MgZnO2 [Pmc21], Mo on Mg's site, an ordered alloy by r2SCAN with HSE06 band edges (remark: an unsure finite-size correction) → zero-phonon line for electron capture in charge state +3 2.55 eV, relaxation energy for electron capture in charge state +3 0.96 eV, average phonon energy for electron capture in charge state +3 78 meV, lower-bound Huang-Rhys factor for capture of an electron by the defect with charge +3 12.3, classical activation energy for non-radiative electron capture by a centre of charge +3 0.65 eV, 300 K emission peak width (FWHM) for capture of a CBM electron by the +3 charge state 0.68 eV
amorphous In-Ga-Zn-O (In:Ga:Zn = 1:2:1), O atom (bonded to 1 In, 2 Ga and 1 Zn at 1.94 to 2.10 Å) (the higher in coupling of 2 such), no defects, quench #8 by r2SCAN with semicore states (remark: such values missed their lab check; a learned potential made the glass; the sign means little, as η is near 1) → ¹⁷O QCC (C_Q) -2.07 MHz